Calculated properties

Within PBE0-D3(BJ)//ωB97X-D3(BJ), the gas-phase dissociative ionization e⁻ + AsH(OMe) → AsH⁺ + OCH3 + 2 e⁻ (remark: not checked against measurements) is found to have a thermochemical threshold energy at 0 K of 12.30 eV.
Within scalar-relativistic r²SCAN, the Cl + Au system (two neutral atoms in free space) (head-on impact, CM-frame energies, lowest electronic state obtained) (remark: not checked against measurements) is found to have a distance of closest approach (at 1 eV) of 1.725 Å, a distance of closest approach (at 3 eV) of 1.660 Å, a distance of closest approach (at 10 eV) of 1.517 Å, a distance of closest approach (at 30 eV) of 1.322 Å, a distance of closest approach (at 100 eV) of 1.069 Å and a distance of closest approach (at 300 eV) of 0.842 Å.
Cu(111) with adsorbed cyclo-CH2CHCHCHCHCHCHCH was studied in RPBE//rev-vdW-DF2 (remark: the same calculation in rev-vdW-DF2 missed its lab check), where its formation energy (against CH4(g) and H2(g)) equals 11.59 eV.
Within PBEsol (partly with r²SCAN force constants) + T-matrix and Boltzmann transport, a substitutional P impurity at the Al site in zinc-blende aluminium arsenide (zero net charge) (remark: the same calculation in r2SCAN missed its lab check; from a small supercell, whose images affect the defect strongly; the force constants are rough) is found to have a threshold defect concentration (lowering the lattice thermal conductivity at 300 K by 10%) of 1.8e+18 cm⁻³ and a threshold defect concentration (lowering the lattice thermal conductivity at 300 K by 50%) of 3.6e+19 cm⁻³.
Within r²SCAN+rVV10, an antiparallel bilayer of PtS2 midway between AbC AcB and AbC BaC stacking (sites lettered from the bottom, anions in capitals, in an applied vertical field D/ε0, positive upward, atoms held fixed) (remark: not checked against measurements) is found to have an energy relative to AbC AcB stacking at -2 V/nm of 21.20 meV per unit cell, an energy relative to AbC AcB stacking at -1 V/nm of 21.80 meV per unit cell, an energy relative to AbC AcB stacking at -0.4 V/nm of 22.16 meV per unit cell, an energy relative to AbC AcB stacking at 0 V/nm of 22.39 meV per unit cell, an energy relative to AbC AcB stacking at 0.4 V/nm of 22.61 meV per unit cell and an energy relative to AbC AcB stacking at 1 V/nm of 22.94 meV per unit cell.
Within HSE06 on r²SCAN geometries, an O atom (bonded to 1 In and 3 Zn at 1.90 to 2.23 Å) in non-crystalline In-Zn oxide of metal composition In:Zn = 1:5 (defect-free, melt-quenched sample 1) (remark: such values missed their lab check; a learned potential made the glass) is found to have a quadrupole coupling C_Q of ¹⁷O of -2.55 MHz.
Within ωB97X-D3(BJ), the product complex of the gas-phase reaction CH3CH2OH + Si(OCH3)(OSiH3)3 → Si(OH)(OSiH3)3 + CH3CH2OCH3 (singlet; second reactant: a molecular model of a methoxy group; surface modeled: silica) is found to have a H-O distance (bond that the reaction breaks) of 1.79 Å, a H-O Mayer bond order (bond that the reaction breaks) of 0.06, a C-O distance (bond that the reaction breaks) of 3.67 Å, a C-O Mayer bond order (bond that the reaction breaks) of 0.00, a H-O distance (bond that the reaction forms) of 0.98 Å and a H-O Mayer bond order (bond that the reaction forms) of 0.90.
Within r²SCAN ΔSCF on r²SCAN+rVV10 geometries, an O atom (in a molecule with no bond to the surface; bonded to C; accepting 2 H bonds from O) of intact adsorbed benzaldehyde on amorphous SiO2 with a surface OH density of 4.1 nm⁻² (coverage = 0.69/nm2) (remark: not checked against measurements; one small patch, and a learned potential made the glass; the surface is metastable, as it has a lower form; at best metastable, as a reacted form is lower) is found to have a core-level O 1s binding-energy shift (relative to O bonded to C in gaseous benzaldehyde) of 0.63 eV, an initial-state part of the O 1s shift (relative to O bonded to C in gaseous benzaldehyde) of 1.51 eV and a final-state (screening) part of the O 1s shift (relative to O bonded to C in gaseous benzaldehyde) of -0.88 eV.
An In atom (bonded to 5 O; 3.68 Å from the defect) at interstitial H (charge +1; as a hydroxyl; nearest metals Ga at 2.3 Å, Zn at 2.5 Å, Zn at 2.5 Å, In at 2.6 Å and Zn at 2.7 Å) in amorphous InGaZnO4 was studied in r²SCAN (remark: such values missed their lab check, which had only other elements; a learned potential made the glass), where its quadrupole coupling C_Q of ¹¹⁵In equals 251 MHz and its field-gradient asymmetry η equals 0.29.
the gas-phase protolysis TaF5 + HI → TaF4I + HF was studied in r²SCAN-D4//ωB97X-D3(BJ) (remark: the same calculation in ωB97M-V missed its lab check on transition metals' reaction enthalpies), where its reaction enthalpy at 298 K equals 51.6 kJ/mol.
the Mn + Cd system (two neutral atoms in free space) (lowest-energy spin-unrestricted solution found) was studied in scalar-relativistic MP2 (remark: unlike r2SCAN's), where its net number of unpaired spins (1.4 Å apart) equals 5 and its net number of unpaired spins (1.8 Å apart) equals 7.
A surface Mo atom (bonded to O and 10 Mo, and to O of the adsorbate; 1.2 Å below the adsorbate-free surface's top heavy atom; one of 2 alike) beside reacted N2O (split into N2 (on Mo) and O (on Mo)) on Mo(110)-(2×1)-O (θ = 1/2, 3-fold hollow sites) (coverage = 0.89/nm2) was studied in r²SCAN ΔSCF on r²SCAN+rVV10 geometries (remark: other products may be lower), where its core-level Mo 3d5/2 binding energy (from the Fermi level, calibrated to one measured line) equals 228.27 eV, its core-level Mo 3d5/2 binding-energy shift (relative to the substrate's own line) equals 0.37 eV, its initial-state part of the Mo 3d5/2 shift (relative to the substrate's own line) equals 0.45 eV and its final-state (screening) part of the Mo 3d5/2 shift (relative to the substrate's own line) equals -0.08 eV.
MoO2Cl2 adsorbed on a full inhibitor layer of acetic acid (bound by AcOH + OH* → C2H3O2* + H2O; 3.9 per nm²), less one molecule per cell, on amorphous Ta2O5 with 4.7 OH per nm² (1.27 nm² cell) was studied in transition-state theory on optB88-vdW//r²SCAN+rVV10 (remark: not checked against measurements; one patch of a glass that a learned potential made; the slab has a lower form; with estimated vibrations), where its Arrhenius activation energy of molecular desorption (400 °C) equals 1.74 eV, its log10 of the rate constant of molecular desorption in s⁻¹ (250 °C) equals 2.1, its log10 of the rate constant of molecular desorption in s⁻¹ (400 °C) equals 5.8 and its log10 of the rate constant of molecular desorption in s⁻¹ (550 °C) equals 8.2.
Within PBEsol, wurtzite GaN alloyed with Be and Hf at 12.5% and 12.5% of the cation sites, respectively (zero pressure, one Ga36Be6Hf6N48 SQS, single-domain state) (remark: not checked against measurements) is found to have an elastic constant C11 of 305 GPa, an elastic constant C12 of 130 GPa, an elastic constant C13 of 116 GPa, an elastic constant C33 of 274 GPa and an elastic constant C44 of 83 GPa.
Within r²SCAN+rVV10//rev-vdW-DF2, the surface reaction Al(CH3)(ads) + H(ads) → Al(ads) + CH4(ads) on Al/Sc-terminated Al3Sc(111) (remark: this method puts whole depositions too far uphill) is found to have a reaction energy (each species adsorbed separately) of 0.31 eV.
Within B2GP-PLYP-D3(BJ)//ωB97X-D3(BJ), the gas-phase ion-pair formation e⁻ + SiH3(iPr-amd) → SiH3⁻ + iPr-amd⁺ (rearranged) + e⁻ (iPr-amd: N,N'-diisopropylacetamidinato) (remark: not checked against measurements) is found to have a thermochemical threshold energy at 0 K of 8.11 eV.
the reaction HN(CH3)2* → N(CH3)2* + H* on Si-terminated IrSi(011) (axes b < a < c) was studied in rev-vdW-DF2, where its N-H distance in the transition state (breaking bond) equals 1.47 Å, its magnitude of the transition state's imaginary frequency (rigid slab) equals 1075 cm-1, its net Bader charge on the adsorbate in the transition state equals -0.35 e and its zero-point correction to the forward barrier equals -0.23 eV.
a free-standing (001) film of 6 cation layers cut from polar orthorhombic (Pca21) Hf0.5Zr0.5O2 (polar axis c, Hf and Zr in alternate planes, at -3% biaxial strain, bare, faces named by its polarization as cut) was studied in r²SCAN+rVV10 (remark: not checked against measurements; the film left that phase as it relaxed, and what it became depends on the search), where its excess stress per face along the cell's 4.89 Å edge (positive if tensile) equals 3.06 N/m, its excess stress per face perpendicular to the cell's 4.89 Å edge (positive if tensile) equals 13.14 N/m and its magnitude of the shear excess stress per face along the cell's 4.89 Å edge equals 6.04 N/m.
Within r²SCAN+rVV10//rev-vdW-DF2, the elementary step CHNH* → CH* + NH* on TiN(100) with mixed N/Ti termination (remark: the same calculation in rev-vdW-DF2 missed its lab check) is found to have an activation barrier from the adsorbed reactant of 1.76 eV.
the gas-phase dissociation AlMe(OH2) → Al(OH2) + CH3 was studied in r²SCAN-D4//ωB97X-D3(BJ) (remark: not checked against measurements; a structure keeps a stray imaginary mode), where its bond dissociation energy at 0 K equals 2.78 eV.
Within RPBE//r²SCAN+rVV10, the reaction N-HfCl3* + N2H4 → N-HfCl2(NHNH2)* + HCl (co-reactant's ligand exchange; following N-H* + HfCl4 → N-HfCl3* + HCl; the grafted Hf is bonded to one N and three NH2 of the surface) on β-Si3N4(0001) with mixed NH2 (6.0 per nm²) and NH (6.0 per nm²) termination (A = 1.50 nm² per surface cell) (remark: r2SCAN+rVV10 missed its lab check on barriers; a higher saddle may lie on the way) is found to have an activation barrier (from an intermediate) of 1.14 eV, a transition-state energy (relative to the separated reactants) of 1.36 eV, a reverse barrier (from an intermediate) of 1.12 eV and an overall barrier (largest rise from any state to a later one, desorption included) of 1.47 eV.
the reaction Rh(C2H4)2Cp(g) + 5/4 CH3CH2OH(g) → Rh(s) + 5/4 CH2CO(g) + 9/2 C2H4(g) was studied in rev-vdW-DF2 (remark: this method missed its lab check, putting depositions too far uphill), where its electronic reaction energy equals 2.94 eV, its reaction free energy with each gas at 1 bar (200 °C) equals -0.16 eV, its reaction free energy with each gas at 1 bar (300 °C) equals -0.73 eV and its reaction free energy with each gas at 1 bar (400 °C) equals -1.30 eV.
As measured, PtSi (Pnma) has a work function of 5.4 eV (approximate mid-value of reported values). Within r²SCAN+rVV10//rev-vdW-DF2, a (101)-oriented surface of orthorhombic platinum monosilicide (PtSi) (space group #62) (outer planes as cut: Si/Pt2/Pt/Pt at depths of 0.0/0.2/1.7/1.8 Å, axes: 5.7 × 3.6 × 6.0 Å) (remark: not checked against measurements) is found to have a work function of 4.85 eV.
vacant O site in amorphous In–Ga oxide (In:Ga = 3:1) (180-atom model no. 7) was studied in HSE06 (relaxed in HSE06) + transition-state theory with r²SCAN prefactors (remark: a learned potential made the glass; not checked against measurements), where its log10 of the defect's diffusivity in cm²/s (charge +2, at 100 °C) equals -24.1, its log10 of the defect's diffusivity in cm²/s (charge +2, at 200 °C) equals -19.7, its log10 of the defect's diffusivity in cm²/s (charge +2, at 300 °C) equals -16.9 and its log10 of the defect's diffusivity in cm²/s (charge +2, at 400 °C) equals -14.8.